Computed values

Calculations on barium replacing magnesium (Ba_{Mg}) in ordered Mg₀.₅Zn₀.₅O (Pmc2₁) (chemically ordered alloy, growth conditions giving the lowest formation energy, Δμ(Ba) = -4.66 eV, Δμ(Mg) = -4.85 eV with respect to elemental Ba and Mg) with r²SCAN with HSE06 band edges + a polaron self-interaction correction (remark: the host itself is unstable; the chemical potentials are unsure; not converged with the cell's size; not checked against measurements) yield a defect formation energy ΔH_D,q (q = +1, E_F = E_V) of 0.86 eV.
Calculations on a Si₂Ge-back-bonded Ge dangling bond near the interface of SiO₂ with strain-free Si₀.₅Ge₀.₅(001) (0.5 Å into the Si0.5Ge0.5 from interface 2, total charge 0, reaction: Ge-H → bare Ge + H on a nearby anion) with RPBE + transition-state theory with a kT/h prefactor (remark: one path at one site in one model; the same calculation in HSE06 missed its lab check) yield a log10 of the ZPE-corrected forward rate constant in s⁻¹ at 125 °C of -8.8 and a log10 of the ZPE-corrected forward rate constant in s⁻¹ at 400 °C of 0.3.
Calculations on the reaction In (adatom) + Ge (top layer) → In (top layer) + Ge (adatom) (an adatom's exchange into the top layer) on 2×1-reconstructed clean Ge(001) (periodic surface cell, 2.56 nm²) with RPBE//r²SCAN+rVV10 (remark: not checked against measurements; may be too high, as neighbouring dimers tilt alike at a saddle) yield an E_a of 1.11 eV and a ΔE‡_rev of 0.56 eV.
With DFT-r2SCAN, we obtain for an O atom (bonded to 3 Ga; 2.48 Å from the defect) at interstitial H (charge -1; as H on metal; nearest metals Ga at 1.6 Å, Ga at 2.0 Å, Ga at 2.9 Å, Ga at 3.0 Å and In at 3.1 Å) in amorphous In-Ga oxide (In:Ga = 1:2) (remark: such values missed their lab check; a learned potential made the glass; usually not the lowest form at this charge) a C_Q (e²qQ/h) of ¹⁷O of 6.11 MHz and a quadrupole asymmetry parameter η of 0.16.
Calculations on TiO₂ (anatase, 16 f.u.) with 2 of the Ti sites occupied by Nd and 1 of the O sites vacant (most stable of the configurations tested, unstressed, P1 space group, axes in the ideal anatase setting with a ≤ b) with r²SCAN+rVV10 (remark: not checked against measurements; the anatase cell is partly reconstructed; functionals give different space groups) yield a max. cell-angle deviation from 90° of 1.5 deg.
With r²SCAN ΔSCF on r²SCAN+rVV10 geometries, we obtain for a surface O atom (bonded to 2 Hf, and to Br of the adsorbate; 0.1 Å above the adsorbate-free surface's top heavy atom) beside reacted Br2 (split into Br (on Hf) and Br (on O)) on bare monoclinic-phase HfO₂ (1̄11) substrate (areal coverage of 0.76 per square nanometer) (remark: its lab check passed, but had no case like this; other products may be lower) an initial-state component of the O 1s binding energy shift with respect to the substrate line of 1.34 eV.
Calculations on the reaction Ni(CH2CHCH)(Cp)* → Ni(Cp)* + CH2CHCH* on Al-terminated NiAl(100) with optB88-vdW//rev-vdW-DF2 (remark: this method puts whole depositions too far uphill) yield a ΔE_r (each adsorbed species calculated separately) of -0.91 eV.
With rev-vdW-DF2 on r²SCAN+rVV10 geometries, we obtain for the reaction Ti-O + NH3 → Ti-NH2 + H-O of one molecule with one Ti-O bond in SrTiO₃ in the amorphous state (at one 1.98 Å bond picked for a low transition state and for a low product, with the attacked Ti bonded to 5 O, and the leaving O to 3 Ti and 1 Sr at angles of 96°, 107° and 156° to the bond) (remark: barely checked against measurements; a learned potential made the glass; other bonds change too; probably about 0.2 eV too low, to judge by coupled cluster on molecules; the search is unsure in glasses with a metal; the attacked bond doesn't fully break) an E(TS) − E(free molecule) − E(empty glass) of 0.31 eV and an activation barrier ΔE‡ referenced to the molecule's most stable precursor state at the bond of 0.18 eV.
Calculations on CHOH adsorbed on Ir(211) precovered with 1.6 (MeCp) per nm² (1.82 nm² cell) with RPBE//rev-vdW-DF2 (remark: the same calculation in rev-vdW-DF2 missed its lab check on clean surfaces) yield a formation energy relative to CH₄(g), H₂O(g) and H₂(g) of 1.13 eV.
With DD-r²SCAN, we obtain for a chromium–gallium defect pair (Crᵢ–Ga_{Si}) in elemental silicon-I (lowest-energy structure taken separately for each charge) a (0/+1) thermodynamic transition level above the valence band edge of 0.24 eV, a linear pressure coefficient of ε(+1/0) − E_VBM of -1 meV/GPa and a d(E_C − E_T)/dp, +1/0 level of -16 meV/GPa.
Calculations on the reaction C6H6* → CHCHCHCHCHCH* on Pt(111) with rev-vdW-DF2 (remark: this method missed its lab check) yield an activation energy (E_a) relative to the adsorbed reactant state of 1.90 eV and a transition-state energy referenced to the vapour-phase reactant of -0.15 eV.
Calculations on N on O's site next to a vacancy of Ga in beta-Ga2O3 (C2/m) (on the Ga site with 4 O neighbours at a mean 1.84 Å and the O site with 3 Ga neighbours at a mean 1.87 Å, net spin 0 μB at charge +2 and 1 μB at charge +1) with DFT-r2SCAN (remark: one charge is never the lowest (negative U); the same atoms are lower as another defect; it has rearranged away from the named sites; such energies were too low in their lab check) yield a vertical photoionisation energy for electron release from charge state +1 of 2.78 eV.
With harmonic transition-state theory on RPBE//rev-vdW-DF2, we obtain for H atom transfer from adsorbed AlH₂F to the Al-terminated Ni₂Al₃(101̄1) surface, leaving AlHF* a log10 k_fwd (s⁻¹) at 200 °C of 8.8, a log10 k_fwd (s⁻¹) at 300 °C of 9.5, a log10 k_fwd (s⁻¹) at 400 °C of 10.1, a common logarithm of the rate constant of the back reaction in s⁻¹ per site, at 300 °C and unit coverages of 8.0 and a log10 of the probability of reaction per surface impingement from the gas at 300 °C of 0.0.
Calculations on aqueous [Cr(C10H12N2O8)]⁻ (distorted octahedral, quartet, ligand bound by 2 amine N and 4 carboxyl O; ligand, in any protonation state: ethylenediaminetetraacetate) with ωB97M-V/SMD//B3LYP-D4 with no outer waters yield a WBI of the Cr–O bond to the ligand's carboxyl group of 0.39 and a Wiberg bond order of the Cr–N(amine) bond of 0.35.
Calculations on an O atom (bonded to 1 In and 2 Ga; 3.68 Å from the defect) at interstitial H (charge -1; as a hydroxyl; nearest metals In at 2.8 Å, In at 2.8 Å, In at 3.0 Å, In at 3.0 Å and In at 3.2 Å) in amorphous In-Ga oxide (In:Ga = 2:1) with DFT-r2SCAN (remark: such values missed their lab check; a learned potential made the glass; metals trap two of the electrons, and in HSE06 such forms are almost never as stable as charge +1; includes a lasting rearrangement of the glass) yield a C_Q (e²qQ/h) of ¹⁷O of 5.85 MHz and a quadrupole asymmetry parameter η of 0.48.
Calculations on the homogeneous gas-phase step Cu(Me-amd) + H ⟶ Cu(CH₃NC(CH₃)NCH₂) + H₂, with Me-amd = N,N'-dimethylacetamidinate (Me-amd: N,N'-dimethylacetamidinate) with CCSD(T)//ωB97X-D3(BJ) (remark: the same calculation in ωB97M-V missed its lab check on transition metals' reaction enthalpies) yield an enthalpy of reaction at 298 K of -102.2 kJ/mol.